1. MnPdPtNi in Pmmm, No. 47: GGA-PBEsol enthalpy of formation -0.21 eV per atom
2. ordered Mg0.25Cd0.25Zn0.5S in R3m, No. 160: PET-OMAD-S (machine-learned potential) enthalpy of formation -0.90 eV per atom